Calculated properties

| Crystal | Space group | Theory | Vibrational free energy at 50 K [meV per atom] | Vibrational free energy at 100 K [meV per atom] | Vibrational free energy at 200 K [meV per atom] | Vibrational free energy at 298 K [meV per atom] | Vibrational free energy at 600 K [meV per atom] | Vibrational free energy at 1000 K [meV per atom] |
|---|---|---|---|---|---|---|---|---|
| alpha-MgPd₃ | #139 | r2SCAN | 29 | 25 | 5 | -26 | -165 | -407 |
| Cu2InAlSe4 | I-4 | r2SCAN | 29 | 24 | 2 | -31 | -174 | -424 |
| BaC₂O₄·2H₂O | #14 | r2SCAN+rVV10 | 164 | 163 | 155 | 141 | 73 | -59 |
| ZnGa₂GeN₄ | #121 | r2SCAN | 78 | 77 | 70 | 56 | -19 | -173 |
| K₆Na₂MnW₆O₂₄·12H₂O | #166 | r2SCAN+U | 144 | 142 | 133 | 118 | 41 | -109 |
| MgGa₂Te₄ | #111 | r2SCAN+rVV10 | 24 | 18 | -8 | -45 | -202 | -469 |
| SrCo₂(AsO₄)₂ | #148 | r2SCAN+U | 68 | 66 | 55 | 37 | -54 | -230 |
| suzukiite (BaVSi₂O₇) | - | r2SCAN+U | 86 | 84 | 76 | 61 | -16 | -171 |
| Ca₂SnMoO₆ | #14 | r2SCAN | 62 | 61 | 52 | 36 | -51 | -223 |
| MgMn₂(PO₄)₂ | #2 | r2SCAN+U | 86 | 85 | 77 | 63 | -13 | -165 |
| A-site-ordered perovskite NdCu₃Fe₄O₁₂ | - | r2SCAN+U | 67 | 66 | 59 | 45 | -36 | -198 |
| V₃AlC₂ | #194 | r2SCAN | 76 | 75 | 70 | 57 | -14 | -163 |